Computed values

Compound & Method & Remark & Energy barrier for the surface reaction from the adsorbed initial state [eV] \\
\hline
elementary step CH3C(C)CHC(C)C* + * → CH3C(C)CHCC* + C* on Ru(0001) & r2SCAN+rVV10//rev-vdW-DF2 & the same calculation in rev-vdW-DF2 missed its lab check & 0.95 \\
splitting of surface-bound PO into adsorbed oxygen and phosphorus atoms on Mo(110) & optB88-vdW//rev-vdW-DF2 & the same calculation in rev-vdW-DF2 missed its lab check & 0.12 \\